DFT results

PBE+D3(BJ) run on GaInSSe (R3m, rhombohedral), ultrathin sheet, thickness of 2 layers finished: mean distance to the closest neighbouring atom = 2.507 Å, out-of-plane distance between the outermost atoms = 13.04 Å, average interlayer spacing = 8.026 Å
DFT (LDA) run on FeNbSe4 (Cm, monoclinic), ultrathin sheet, thickness of 5 layers (remark: doubtful) finished: work function Φ = 5.00 eV
DFT-PBE run on MgCuAl2 (Cmcm), (001) surface, 14.1 Å film finished: density of electronic states g(E) within roughly 0.2 eV on either side of the Fermi level = 0.377 states/eV per atom
DFT-PBE run on BYNO (Fm-3m, cubic), point defect Y_Ba (q = 0), 30-atom cell, chemical potentials of the pure elements finished: ΔEf = 2.27 eV
rev-vdW-DF2 run on Cl6FeGa (R3, rhombohedral), ultrathin sheet, thickness of 2 layers (remark: doubtful: the run may have ended in a false, metastable or unconverged electronic or spin state) finished: highest spin moment of any atom = 0.941 Bohr magnetons
r2SCAN+D4 run on beta-magnesium dichloride (P-3m1, trigonal), point defect V_Cl (q = 0), (0001)-oriented, in-plane biaxial strain of +1%, supercell size 72 atoms finished: cell spin magnetic moment = 1 Bohr magnetons, highest spin moment of any atom = 0.041 Bohr magnetons
DFT-PBE run on CGeSi2 (P63mc, hexagonal), point defect N_C, 1/8 substitution finished: substitutional energy = 0.01 eV
PET-OMAD-S (machine-learned potential) run on Ga2In2K (I4/mmm, tetragonal), (100) slab, 9.2 Å thick film finished: surface energy per unit area = 0.49 J/m²